Crystal & Symmetry & Theory & Remark & Highest phonon wavenumber at q = 0 (without LO–TO splitting) [cm-1] \\
\hline
monoclinic AgBrCl & P2$_{1}$/m & rVV10 & without LO-TO splitting & 225 \\
monoclinic Zr$_{3}$Co$_{2}$Ga$_{4}$ & C2/m & DFT (PBEsol) & without LO-TO splitting & 301 \\
tetragonal AgCu & P4/mmm & DFT (PBEsol) & without LO-TO splitting & 241 \\
Sr4Mg3Ag & P4/mmm & PET-OMAD-S (machine-learned potential) & without LO-TO splitting & 174 \\